Computed values

| Compound | System | Theory | Remark | Tensile surface stress along the 3.01 Å in-plane lattice vector (compression negative) [N/m] | Transverse surface stress (90° to the 3.01 Å cell axis, tensile > 0) [N/m] | Surface shear stress magnitude along the 3.01 Å cell vector [N/m] |
|---|---|---|---|---|---|---|
| a free-standing (100) film of 5 cation layers cut from rock salt (Fm-3m) ZnO | bare | r2SCAN+rVV10 | not checked against measurements | 4.18 | 4.17 | 0.00 |